Compound  System  Functional  Remark  ΔE_vac relative to the adsorbate-free surface [eV]
(101)-oriented α-cristobalite SiO2 with a single-silanol surface concentration of 4.9 × 10¹⁴ cm⁻²  intact adsorbed N2H4, coverage 0.61 per nm²  r2SCAN on r2SCAN+rVV10 geometries  -  -0.66
bare Si(100) in the p(2×2) buckled-dimer reconstruction  intact adsorbed Cr(CO)6, coverage 0.85 per nm²  r2SCAN on r2SCAN+rVV10 geometries  -  -0.05
hydroxylated m-HfO2(-111) slab with 2.3 singly coordinated and 2.3 bridge-bonded OH groups per nm² of surface  adsorbed product of the step (O)2HfCl2* + H2O → (O)2HfCl(OH)* + HCl (earlier: HfCl4 binds at O-H and loses Cl as HCl, then the grafted group loses Cl as HCl to another O-H), coverage 0.76 per nm²  r2SCAN on r2SCAN+rVV10 geometries  the product may have lower forms  0.22
hydroxylated α-Al2O3(0001), with 15.3 bridging OH per nm²  intact adsorbed acetic acid, coverage 0.73 per nm²  r2SCAN on r2SCAN+rVV10 geometries  -  0.00